Calculated properties

* Sr2AuSb in Fm-3m: DFT-HSE06 theoretical minimum vertical gap between the valence and conduction bands 0.96 eV, ρ_calc 6.64 g cm⁻³, energy relative to the most stable decomposition products 16 meV per atom
* calcium chlorite in C2/m: DFT-HSE06 theoretical minimum vertical gap between the valence and conduction bands 4.27 eV
* ordered Rb₀.₅Na₀.₅TaO₃ in R3m: DFT-HSE06 theoretical minimum vertical gap between the valence and conduction bands 3.81 eV
* ordered Rb₀.₅Li₀.₅Cl in Cmcm: DFT-HSE06 theoretical minimum vertical gap between the valence and conduction bands 6.56 eV